{"compound": "OH/H-terminated Ge(100)-(2×1) (one of each per dimer, all OH on the same side of the dimer row)", "system": "band of the antisymmetric deformation of CH3 bonded to N (mixed with the antisymmetric deformation of CH3 bonded to C; scissor of CH2 bonded to C and N; 6 modes per cell) at the reacting site after the step O-H* + Hf(NEtMe)4 → O-Hf(NEtMe)3* + HNEtMe, 1.3 nm² cell", "method": "r²SCAN+rVV10", "remark": "the product may have lower forms", "contribution of the assigned motion to the band [%]": 72}
{"compound": "the aqueous cleavage of the Si-Si bond of SiH2(OH)-SiH2CH3 (a cluster model of carbon-doped silicon) by HF2⁻", "system": "3 further explicit waters, etchant at 1 mol/L, associative path", "method": "ωB97M-V/SMD//B3LYP-D4", "remark": "this method missed its lab check", "ΔG of the reactant complex vs. separated reactants (25 °C) [kJ mol⁻¹]": 19.8, "G(TS1) − G(separated reactants) for Si–F formation at 25 °C [kJ mol⁻¹]": 59.8, "ΔG(INT) vs. separated reactants (adduct, 25 °C) [kJ mol⁻¹]": 33.1, "TS2 free energy relative to the sum of the isolated reactants (Si-Si breaking, transfer of 2 H, T = 25 °C) [kJ mol⁻¹]": 89.5, "ΔG_PC relative to isolated reactants (T = 25 °C) [kJ mol⁻¹]": -116.3}
{"compound": "a-SiO2 (1 OH : 6 Si) with a single Li interstitial", "system": "charge +1, mean over cells", "method": "r²SCAN", "remark": "the glass is a bond-switching model", "Li Bader charge, initial configuration of migration [e]": 0.92, "initial-state total magnetic moment for migration [μB]": 0, "d_NN(Li) in the initial state of migration [Å]": 1.99, "strain energy of the glass in the initial state of migration [eV]": 0.75}
{"compound": "product complex for the gas-phase abstraction reaction RhCl3 + SiCl3 → RhCl2 + SiCl4", "system": "doublet", "method": "r²SCAN-D4//ωB97X-D3(BJ)", "remark": "not checked against measurements; a ground state's spin is unsure", "enthalpy change from the free reactants at 298 K [kJ mol⁻¹]": -250.2}
{"compound": "an interstitial O2 molecule in amorphous InGaZnO4 (cooled at 3 K/ps)", "system": "at a site beside a void where it rests at charge 0 as a triplet O2 molecule, with O bonded to no metal, and O bonded to no metal", "method": "DD-PBE0", "remark": "a learned potential made the glass; not checked against measurements, and a related check on crystals missed; one site in one model", "trap depth E_c − E_t (0/−2) [eV]": 0.97, "trap depth E_c − E_t (0/−1) [eV]": 0.79, "trap depth E_c − E_t (−1/−2) [eV]": 1.15}
{"compound": "vacant Si site on the Si/Zr-terminated (111) facet of ZrSi (structure type CrB)", "system": "ideal cut, lowest-energy termination", "method": "RPBE + transition-state theory with r²SCAN vibrations", "remark": "the same calculation in r2SCAN missed its lab check on pure metals' adatoms", "log10 of the single-defect diffusivity in the [1-10] direction in cm² s⁻¹ at 300 °C": -26.4, "log₁₀ δD (surface mass transport, cm³/s, 100 °C, along [1-10], stoichiometric)": -75.5, "log₁₀ δD (surface mass transport, cm³/s, 300 °C, along [1-10], stoichiometric)": -52.2, "log₁₀ δD (surface mass transport, cm³/s, 400 °C, along [1-10], stoichiometric)": -45.7}
{"compound": "rutile germanium dioxide", "system": "hydrogen interstitial defect paired with a germanium monovacancy, charge -2, spin 1/2, about Cs symmetry, nucleus: Ge with 6 O at 1.77 to 1.96 Å, 4.34 Å from the atom with the most spin", "method": "PBEsol on HSE06 geometries", "e²qQ/h of ⁷³Ge [MHz]": 19.7, "net spin within the atom's Voronoi cell [electrons]": -0.001}
{"compound": "Ru(0001) slab with H adatoms in threefold fcc sites at full monolayer coverage", "system": "C atom (in C7H20NSi, which has no bond to the surface; bonded to 3 H and Si; C-Si 1.85 Å; one of 2 alike) of reacted SiMe3(NEt2) (turned into C7H20NSi (with H from the slab, with no bond to the surface)), coverage 0.99 per nm²", "method": "PBEsol ΔSCF on r²SCAN+rVV10 geometries", "remark": "not checked against measurements; other products may be lower; the hole is probably overscreened in this small cell; a charge-transfer final state, so the main line may lie higher", "core-level C 1s binding-energy shift (relative to C bonded to 3 H and Si in gaseous SiMe3(NEt2), after adding the adsorbate-free surface's work function) [eV]": 0.82}
{"compound": "interstitial N at the (101)[010] symmetric tilt grain boundary in θ-CuAl2", "system": "4.34 solute atoms per nm²", "method": "r²SCAN + Landauer transport", "remark": "this method missed its lab check on pure metals' clean boundaries; a lower structure of the clean boundary exists; may not be converged", "solute-induced increase in specific grain boundary resistance [fΩ m²]": 0.276, "resistance-area product [fΩ m²]": 0.945, "mean reflection coefficient for electrons [%]": 48.0, "area-normalised Landauer conductance, G/A [×10¹⁵ S/m²]": 0.5079}
{"compound": "HfN", "space_group": "Fm-3m", "system": "dissolved Ru, rich limits set by the pure elements or spontaneous vacancies, ignoring other compounds", "method": "optB86b-vdW on r²SCAN geometries", "remark": "the same calculation in r2SCAN missed its lab check", "equilibrium activation energy for diffusion by the N vacancy mechanism, relative to its most stable site (Hf-rich limit) [eV]": 3.10, "activation energy for N-vacancy-mediated diffusion at equilibrium under N-rich conditions, referenced to the most stable site [eV]": 7.96}
{"compound": "gas-phase dissociative electron attachment e⁻ + TeH(SiMe3) → TeH⁻ + SiMe3", "method": "r²SCAN-D4//ωB97X-D3(BJ)", "remark": "not checked against measurements", "thermochemical reaction threshold ΔE(0 K) [eV]": 0.79}
{"compound": "gas-phase dissociation tBu-dad⁻ → (CH3)3CNCHCNC(CH3)3 + H⁻", "system": "parent molecule: 1,4-di-tert-butyl-1,4-diazabutadiene", "method": "ωB97M-V//ωB97X-D3(BJ)", "remark": "not checked against measurements", "E_diss at 0 K [eV]": 3.39}
{"compound": "In-Ga-Zn oxide (amorphous, 10:1:1 metal atomic ratio)", "system": "In atom (bonded to 4 O at 1.98 to 2.09 Å), defect-free, quenched sample 3", "method": "r²SCAN", "remark": "such values missed their lab check, which had only other elements; a learned potential made the glass", "nuclear quadrupole interaction constant C_Q(¹¹⁵In) [MHz]": -276, "electric field gradient asymmetry parameter": 0.67}
{"compound": "Ta at the Σ5 (310)[001] symmetric tilt grain boundary in bcc Mo", "system": "substituting for Mo, 3.19 solute atoms per nm²", "method": "r²SCAN + Landauer transport", "remark": "this method missed its lab check on pure metals' clean boundaries; the solute hardly binds there; the solute's site lies off the boundary plane; may not be converged", "solute-induced increase in specific grain boundary resistance [fΩ m²]": 0.080, "resistance-area product [fΩ m²]": 0.748, "mean reflection coefficient for electrons [%]": 47.9, "area-normalised Landauer conductance, G/A [×10¹⁵ S/m²]": 0.6400}
{"compound": "the aqueous cleavage of the B-O bond of B(OH)2-OSi(OH)3 (a cluster model of borosilicate glass) by NH2O⁻", "system": "3 further explicit waters, etchant at 1 mol/L, associative path", "method": "r²SCAN-D4/SMD//B3LYP-D4", "remark": "this method missed its lab check", "ΔG of the reactant complex vs. separated reactants (25 °C) [kJ mol⁻¹]": -43.0, "G(TS1) − G(separated reactants) for B–O formation at 25 °C [kJ mol⁻¹]": -11.8, "ΔG(INT) vs. separated reactants (adduct, 25 °C) [kJ mol⁻¹]": -46.4, "ΔG of TS2 vs. separated reactants (B–O cleavage, 25 °C) [kJ mol⁻¹]": -2.9, "ΔG_PC relative to isolated reactants (T = 25 °C) [kJ mol⁻¹]": -13.1}
{"compound": "α-gallium nitride", "system": "fluorine interstitial defect paired with a gallium monovacancy, charge -2, atom: N with 1 F at 1.47 Å and 3 Ga at 1.95 to 1.96 Å, 1.5 Å from the defect", "method": "HSE06 ΔSCF on r²SCAN geometries", "remark": "such values missed their lab check", "N 1s core-level shift relative to the perfect crystal [eV]": 1.59}
{"compound": "one Rh atom on free-standing monolayer h-BN with a six-atom hole (one ring)", "system": "where it lands, in a periodic sheet of 66 atoms", "method": "HSE06+rVV10 on r²SCAN+rVV10 geometries", "top filled electronic level, measured from the vacuum level on the side where the atom sits [eV]": -5.64, "energy of the lowest unoccupied state referenced to the atom-side vacuum level [eV]": -2.88}
{"compound": "O vacancy near the interface of monoclinic-phase HfO2(001) on an amorphous SiO2 layer", "system": "3.5 Å into the amorphous SiO2 from interface 2, at a site bonded to 2 Si, Fermi level at the VBM of monoclinic HfO2, against O2 molecules", "method": "r²SCAN", "remark": "one site in one model; includes a wider rearrangement of the stack; not checked against measurements", "formation energy for a defect charge of +2 [eV]": 2.68}
{"compound": "reaction AlH(Me-amd)* → Al(Me-amd)* + H* on Al/Rh-terminated RhAl(110)", "system": "Me-amd: N,N'-dimethylacetamidinate", "method": "r²SCAN+rVV10//rev-vdW-DF2", "remark": "this method puts whole depositions too far uphill", "reaction energy with each species adsorbed separately [eV]": 0.00}
{"compound": "[TiO(C2H5NO2)(H2O)4]2+ in water", "system": "distorted octahedral, singlet, ligand bound by 1 carboxyl O, protonated at amine N; ligand, in any protonation state: glycinate", "method": "ωB97M-V/SMD//B3LYP-D4 with no outer waters", "Wiberg bond index between Ti and the carboxyl O of the ligand": 0.62, "titanium–oxo Wiberg bond order (WBO)": 2.08, "WBI_min(Ti–OH2)": 0.15, "largest Ti–water Wiberg bond order": 0.39}
{"compound": "gas-phase dissociation SnF4(SMe2)⁻ → SnF4⁻ + Me2S", "method": "ωB97M-V//ωB97X-D3(BJ)", "remark": "not checked against measurements", "E_diss at 0 K [eV]": 0.32}
{"compound": "TiN (100), bare", "system": "reaction MoCl5 → MoCl4* + Cl* at a full inhibitor layer of butanal (bound by butanal → C4H7O* + ½ H2; 5.6 per nm²), 1.78 nm² cell", "method": "r²SCAN+rVV10", "remark": "not checked against measurements; other bonds change too; the inhibitors move aside, over an unknown barrier", "reaction energy from the separated reactants to the adsorbed products [eV]": -1.16}
{"compound": "methylated amorphous SiO2 as a model for SiOCH, with 2.8 Si–CH3 nm⁻² and 1.4 OH nm⁻²", "system": "reaction O-H* + Ru(tmm)(CO)3 → O-Ru(CO)3(tmm·H)* (Ru(tmm)(CO)3 = tricarbonyl(trimethylenemethane)ruthenium) at a full inhibitor layer of octylphosphonic acid (bound by OctPO3H2 + OH* → PC8H18O3* + H2O; 0.7 per nm²), 1.45 nm² cell", "method": "rev-vdW-DF2//r²SCAN+rVV10", "remark": "not checked against measurements; one patch of a glass that a learned potential made; the slab may have a lower form", "E_TS relative to the separated reactants [eV]": 1.93, "activation energy from the adsorbed state [eV]": 2.49, "ΔE_TS, inhibited minus uninhibited surface, each at its best site [eV]": 1.46, "reaction energy from the separated reactants to the adsorbed products [eV]": 1.02}
{"compound": "Os2Al3", "space_group": "I4/mmm", "system": "disorder due to antisite defects, long-range order parameter 0.75, where 1 is ordered and 0 random, begun with parallel moments", "method": "GGA-PBEsol", "theoretical density [g/cc]": 11.0, "volume dilatation referred to a perfect lattice of as many sites (uncertain by no less than 0.5 percentage points) [%]": 2.3}
{"compound": "uncharged aqueous species [Cu(C4H4O5)(H2O)5]", "system": "octahedral, doublet, ligand bound by 1 carboxyl O, protonated at alcohol O; ligand, in any protonation state: L-malate", "method": "B3LYP-D4/C-PCM with no outer waters", "O–H bond length for the most positively charged H [Å]": 0.972, "zero-point vibrational energy (ZPVE) [kJ mol⁻¹]": 551.8, "coordination number of the Cu center": 6}
{"compound": "a-GaZnO (Ga:Zn = 1:5)", "system": "O atom (bonded to 1 Ga and 3 Zn at 1.93 to 2.17 Å), defect-free, quenched sample 1", "method": "HSE06 on r²SCAN geometries", "remark": "such values missed their lab check; a learned potential made the glass", "¹⁷O quadrupole coupling C_Q (eQV_zz/h) [MHz]": 3.17}
{"compound": "corundum (alumina)", "system": "zinc incorporated on the aluminum sublattice paired with fluorine incorporated on the oxygen sublattice, charge 0, atom: Zn with 5 O at 1.89 to 2.22 Å and 1 F at 2.36 Å, part of the defect", "method": "PBEsol ΔSCF on r²SCAN geometries", "remark": "such values missed their lab check, which had only other elements", "Zn 2p core-level binding energy shift relative to substitutional Zn on the Al site in charge state -1 [eV]": 0.73}
{"compound": "gas-phase reaction Al(CH2CHCH2)(N(CH3)2)2 → Al(CH2CHCH)(N(CH3)2) + HN(CH3)2", "method": "PBE0-D3(BJ)", "imaginary frequency of the transition state (magnitude) [cm^-1]": 1357, "r(C···H) of the scissile bond in the transition structure [Å]": 1.466, "r(Al···N) of the scissile bond in the transition structure [Å]": 1.923, "N-H separation at the saddle point for the nascent bond [Å]": 1.307}
{"compound": "amorphous Si3N4 with 4.3 NH2 and 4.3 NH per 100 Å² of surface", "system": "ZrCl4 adsorbed, 1.16 nm² cell", "method": "transition-state theory on rev-vdW-DF2//r²SCAN+rVV10", "remark": "not checked against measurements; one patch of a glass that a learned potential made; the slab has a lower form", "Arrhenius activation energy for molecular desorption (250 °C) [eV]": 1.74, "log10 of the rate constant for non-dissociative desorption in s⁻¹ at 150 °C": -3.0, "log10 of the rate constant for non-dissociative desorption in s⁻¹ at 250 °C": 1.0, "log10 of the rate constant for non-dissociative desorption in s⁻¹ at 350 °C": 3.7, "log10 of the rate constant for non-dissociative desorption in s⁻¹ at 450 °C": 5.6}
{"compound": "freestanding (101)-oriented tetragonal Hf0.5Zr0.5O2 (P42/nmc) thin film with a thickness of 6 cation layers", "system": "indexed on a 3.6 × 3.6 × 5.2 Å cell, Hf and Zr in alternate planes, bare, doped with 1 Ti for Hf per 45 Å² cell, dopants in the second cation layer", "method": "r²SCAN on r²SCAN+rVV10 geometries", "remark": "the same calculation in r2SCAN+rVV10 missed its lab check", "ΔE_seg(Ti) referenced to the slab centre (favourable if < 0) [eV per Ti]": -0.077}
{"compound": "freestanding (101)-oriented ZrO2 thin film 4 cation layers thick, cut from the ferroelectric orthorhombic Pca2_1 phase", "system": "polar axis c, bare", "method": "r²SCAN+rVV10", "remark": "not checked against measurements", "effective co-ordination number of cation layer 1, counting inwards from the face with positive bound polarisation charge": 5.2, "effective co-ordination number of cation layer 2, counting inwards from the face with positive bound polarisation charge": 6.6, "effective co-ordination number of cation layer 3, counting inwards from the face with positive bound polarisation charge": 6.3, "effective co-ordination number of cation layer 4, counting inwards from the face with positive bound polarisation charge": 4.9}
{"compound": "interstitial O in amorphous In-Ga-Zn-O with an In:Ga:Zn atomic ratio of 1:2:1", "system": "at a site where it rests at charge 0 as a peroxide ion, with O bonded to Ga at 1.97 Å, Zn at 2.06 Å, and O bonded to In at 2.15 Å, In at 2.16 Å, Fermi level at the conduction band minimum, against ½O2", "method": "HSE", "remark": "a learned potential made the glass; not checked against measurements, and a related check on crystals missed; a single hole may be bound too weakly; one site in one model", "energy of formation for charge state -1 [eV]": 0.61}